First-principles data

G0W0@ωB97X-D3(BJ)//ωB97X-D3(BJ) run on gaseous CMe4, name: neopentane (remark: not checked against measurements) finished: binding energy of occupied level 6 (counted from the highest, with levels of like energy grouped) = 22.3 eV, binding energy of occupied level 7 (counted from the highest, with levels of like energy grouped) = 25.9 eV